According to HSE12s, a neutral silver vacancy defect (Vac(Ag)) (site 2 of 3) in Ag4Ba2GaZn3 in P-4m2 (30-atom host supercell) has a density of states within about 0.4 eV of the Fermi energy of 0.476 states/eV per atom.

At the DFT (PBEsol) level, a copper-for-aluminum substitution (Cu(Al)) in beta-Al2O5Ti in Cmcm (1 out of 12) (remark: doubtful: the cell isn't fully relaxed) shows an energy of substitution of 7.38 eV.

According to r2SCAN+D3(BJ), a bismuth-for-antimony substitution (Bi(Sb)) (site 1 of 3) in SbTe in P-3m1 (1 out of 24) has a calculated electronic gap between occupied and empty levels of 0.000 eV.

According to r2SCAN meta-GGA, O3SnTa(1 0 0) surface in C2 (slab thickness = 5.2 Å) has a surface energy σ of 0.69 J/m².